Calculated properties

## VMoO₅ in P1, triclinic
r2SCAN+U+rVV10 results
me* at 12° from the (100) plane normal: 2.8 m0
effective electron mass along a direction 12° from [010]: 3.5 m0
me* at 6° from the ab-plane normal: 15 m0

## Rb₂AuHCl₆ in I4/mmm, tetragonal
r2SCAN+rVV10 results
mn* parallel to the (001) plane: 1.1 m0

## Cu₂O(SeO₄) in C2/m, monoclinic
r2SCAN results
electron effective mass along the b axis: 5.2 m0
electron effective mass me* at 4° to [101]: 7.6 m0
electron effective mass me* at 8° to [101̄]: 36 m0

## CsYCrCl6 in C2
r2SCAN+U+rVV10 results
electron effective mass me* at 2° to [101]: 9.7 m0
electron effective mass along the b axis: 21 m0